V_O–H complex near the a-La2O3/a-SiO2 interface, 2.4 Å into the a-La2O3 from interface 1 / r2SCAN (remark: one site in one model; a lower structure may be missing; the passivant doesn't stay bonded at the defect; an unsure charge correction; its depth differs with its charge; includes a wider rearrangement of the stack; not checked against measurements) / H binding energy relative to interstitial H 5.5 Å into a-La2O3, positive if bound, E_F at midgap of a-La2O3 0.16 eV